{"formula": "Hf2Sn2S7Se", "sg": "#156", "xc": "rVV10", "wavenumber of the lowest-lying optical phonon at the Brillouin zone centre (negative if imaginary) [cm-1]": 16.53}
{"formula": "MnHg3Se4", "sg": "#215", "case": "+1% biaxial strain in the (111) plane, other dimensions held", "xc": "r2SCAN+rVV10", "density of states within about 0.2 eV of the Fermi energy [states/eV per atom]": 0.037, "DOS spin polarization near EF [%]": 87.43, "largest atomic spin magnetic moment [μB]": 4.376, "strain-induced change in total energy [meV/atom]": 2.063, "average in-plane stress (tensile positive) [GPa]": 1.185}